First-principles data

According to the relaxation of a second structure type (r2SCAN+rVV10), LiGaO2 (space group I-42d) has a calculated band gap E_g in the α-NaFeO2-type structure with the functional used of 4.91 eV.